NaNO₃ (R3̄)
functional: r2SCAN+rVV10
magnetic moment per atom: 0.0 Bohr magnetons per atom

double perovskite Sr₂YNbO₆
functional: DFT-PBEsol
ρ: 5.43 g cm⁻³
E_compound − E_competing phases: -27 meV/atom

IrIn31Sb32 (Cm)
functional: r2SCAN+rVV10
cell volume per atom: 34 Å³/atom

ZnAlAsSe (R3m)
functional: DFT-HSE06
computed min. direct gap: 2.48 eV
computed band-gap energy (incl. SOC): 2.36 eV

NaLi2Al3Sb2Te2Br2 (P-4m2)
functional: r2SCAN+rVV10
magnetic moment per atom: 0.0 Bohr magnetons per atom

Ba₈Bi₂O₁₁ (P2₁/c)
functional: DFT-r2SCAN
compression modulus: 59 GPa

TaNi₅TeSe (Cmmm)
functional: r2SCAN+rVV10
ρ: 9.03 g cm⁻³
atomisation energy per atom: 5.07 eV/atom
density of states at the Fermi energy: 0.397 per eV per atom

Rh3Pt4As8P6 (P21/c)
functional: DFT-r2SCAN
E_compound − E_competing phases: 36 meV/atom
atomisation energy per atom: 4.54 eV/atom
density of states at the Fermi energy: 0.20 per eV per atom

ZnBe4Se5 (P21)
functional: DD-r2SCANH with spin-orbit coupling
smallest vertical gap relative to the band gap Eg, both from DD-r2SCANH: 0.35 eV

Sc₇Ge₃S₄ (I4/mmm), (001)-oriented surface
functional: DFT-r2SCAN
r2SCAN energy change on adsorption of H₂ without dissociation: -0.10 eV

Na₁₅AuMo₈O₃₂ (C2/m)
functional: DFT-r2SCAN
formation energy from the elements: -2.2 eV/atom

NaCaSbO₄ (Pnma), (110)-oriented surface
functional: DFT-r2SCAN
surface energy: 1.1 J/m2

antiperovskite La3InN (Pm-3m)
functional: DFT-PBEsol
formation energy from the elements: -0.9 eV/atom

Ta₄Ru₃Pd₂ (I4/mmm), (001)-oriented surface
functional: the study of adsorption in HSE06+D4 (starting from r2SCAN's structures)
H* adsorption energy ΔE_ads (hybrid DFT, HSE06+D4): -0.24 eV
ΔE_ads(CO) at the HSE06-D4 level: -0.93 eV
difference in adsorption energies (H minus CO) at the HSE06-D4 level: 0.69 eV

Cs2La2Te3 (R-3m), (0001) surface
functional: r2SCAN+rVV10
surface energy: 0.1 J/m2

Sc2Pt2SnTe (P-4m2), (101) surface
functional: r2SCAN+rVV10
remark: may be polar
surface energy: 1.5 J/m2